{"compound": "PtSnS₄", "space_group": "P2/m", "method": "r2SCAN+rVV10", "theoretical density [g/cm^3]": 5.85, "energy above the convex hull of competing phases [meV per atom]": 7, "energy of cohesion [eV/atom]": 4.15}
{"compound": "Ti4TaN4", "space_group": "I4/m", "method": "r²SCAN", "hyperbolic window width ΔE [eV]": 0.00, "C*_ab": 6, "L* colour parameter": 85, "a*": -1, "CIELAB b*": 6, "smallest principal plasma frequency ħω_p [eV]": 2.83}